Calculated properties

crystal, symmetry, system, method, remark, result
CoSb2O3Br2, -, "S substituting for O (site 2 of 2) in a sheet, 1 in 12", GGA-PBEsol, not the ground state, cell spin magnetic moment 12 μB; max. atomic spin moment ms 2.387 μB
Co-Cu compound Co7Cu3, "Amm2, #38", -, r²SCAN, -, ρ 9.136 g/cc; average nearest-neighbor distance ⟨dNN⟩ 2.456 Å; a-axis lattice constant 4.047 Å; unit cell dimension b 2.481 Å; lattice constant c 21.84 Å; average distance from Cu to its 10 nearest neighbors 2.500 Å